| crystal | symmetry | system | method | result |
|---|---|---|---|---|
| Rb₄K₄Pt | I4/m, no. 87 | (410) surface | r2SCAN | work function 2.25 eV |
| LaCuSbO | P4/nmm, no. 129 | (101) surface | r²SCAN+rVV10 | surface energy 0.88 J/m2 |
| Os₄Al₄Ge₃ | P4̄c2, no. 116 | - | HSE06 | calculated least direct gap 1.51 eV |
| Sb₄O₅Cl₂ | P2₁/c, no. 14 | - | r²SCAN+rVV10 | net magnetic moment 0.00 μB/atom |